{"compound": "amorphous InGaZnO4 (cooled at 3 K/ps)", "system": "metal with a share of the trapped electrons at an O vacancy holding one H (charge -1; with two electrons trapped on metals)", "method": "LAK ΔSCF on r2SCAN geometries", "remark": "not checked against measurements; a learned potential made the glass; without the cell's charged background, about 0.2 eV higher per unit of positive charge; some sites may ionize in a larger cell; some sites include a lasting rearrangement of the glass; most sites are probably less stable than at charge +1", "ΔE_B(In 3d) relative to the In average in the defect-free film (mean of 16 sites where the atom is In) [eV]": -0.34, "minimum In 3d core-level binding-energy shift over 16 In sites (relative to the In mean in the defect-free film) [eV]": -0.60, "highest In 3d core-level shift among 16 In sites, relative to the mean In 3d binding energy of the defect-free film [eV]": 0.02, "average In 3d chemical shift for indium bonded to 3 O (4 sites, relative to the mean indium binding energy in the defect-free film) [eV]": -0.24, "average In 3d chemical shift for indium bonded to 4 O (4 sites, relative to the mean indium binding energy in the defect-free film) [eV]": -0.43, "average In 3d chemical shift for indium bonded to 5 O (4 sites, relative to the mean indium binding energy in the defect-free film) [eV]": -0.50}